Calculated properties

hydroxylated (-111) surface of monoclinic HfO2 with 2.3 terminal and 2.3 bridging OH groups per nm², F atom (bonded to Si) of intact adsorbed SiF2, areal coverage of 0.76 per square nanometer by PBEsol ΔSCF on r2SCAN+rVV10 geometries (remark: its lab check passed, but had no case like this) → E_B(F 1s) (adsorbate-free surface E_vac = 0, calibrated to one experimental line) 691.06 eV